Task: estimate the hybrid DFT (HSE06) result for ordered AlAs$_{0.8}$Sb$_{0.2}$ (#82) (uniaxially strained by -1.6% along [001]).
Answer: theoretical smallest direct gap 2.485 eV